First-principles data

We ran r2SCAN+rVV10 on an unsupported 8-cation-layer ZrO$_2$ (101) slab cleaved from the tetragonal P42/nmc phase (3.6 x 3.6 x 5.2 Å reference cell for hkl, uncovered surfaces) (remark: not checked against measurements) and found that its mean metal–ligand bond distance ⟨d⟩ in metal layer 1 numbered from the surface and averaged over the two faces is 2.161 Å, its mean metal–ligand bond distance ⟨d⟩ in metal layer 2 numbered from the surface and averaged over the two faces is 2.162 Å, its mean metal–ligand bond distance ⟨d⟩ in metal layer 3 numbered from the surface and averaged over the two faces is 2.160 Å and its mean metal–ligand bond distance ⟨d⟩ in metal layer 4 numbered from the surface and averaged over the two faces is 2.158 Å. When a free-standing (001) film of 12 cation layers cut from polar orthorhombic (Pca21) Hf0.5Zr0.5O2 (polar axis c, Hf and Zr in alternate planes, bare, faces named by its polarization as cut) is calculated with r2SCAN+rVV10 (remark: not checked against measurements; the film left that phase as it relaxed, and what it became depends on the search), the average bond length in cation layer 1 from the positive polar surface is 2.039 Å, the average bond length in cation layer 2 from the positive polar surface is 2.093 Å, the average bond length in cation layer 3 from the positive polar surface is 2.125 Å, the average bond length in cation layer 4 from the positive polar surface is 2.128 Å, the average bond length in cation layer 5 from the positive polar surface is 2.134 Å and the average bond length in cation layer 6 from the positive polar surface is 2.136 Å. When a freestanding (010)-oriented HfO$_2$ thin film 7 cation layers thick, cut from the ferroelectric orthorhombic Pca2_1 phase (without surface passivation, polar axis along [001]) is calculated with r2SCAN+rVV10 (remark: not checked against measurements), the avg. bond length (cation layer no. 1 from the higher-vacuum-level surface) is 2.075 Å, the avg. bond length (cation layer no. 2 from the higher-vacuum-level surface) is 2.127 Å, the avg. bond length (cation layer no. 3 from the higher-vacuum-level surface) is 2.135 Å, the avg. bond length (cation layer no. 4 from the higher-vacuum-level surface) is 2.134 Å, the avg. bond length (cation layer no. 5 from the higher-vacuum-level surface) is 2.130 Å and the avg. bond length (cation layer no. 6 from the higher-vacuum-level surface) is 2.138 Å.